compound & symmetry & system & functional & remark & ²⁹Si a_iso [MHz] & A_dip(²⁹Si) (A∥ = A_iso + 2A_dip) [MHz] \\
\hline
diamond cubic Si & Fd-3m & Ga on Si's site next to a vacancy of Si, charge -1, spin 1, about C3v symmetry, nucleus: Si with 4 Si at 2.36 to 2.37 Å, 3.97 Å from the atom with the most spin, mean of 6 alike & r2SCAN on HSE06 geometries & the isotropic part lacks core polarization & -13.0 & -2.02 \\
4H-SiC & - & v_C-v_C pair, 4H polytype, charge -1, spin 1/2, on the quasi-cubic site of C and the quasi-cubic site of C, about C1 symmetry, nucleus: Si with 3 C at 1.87 to 1.93 Å, 3.12 Å from the atom with the most spin & DFT-HSE06 & the isotropic part lacks core polarization & -107 & -9.98 \\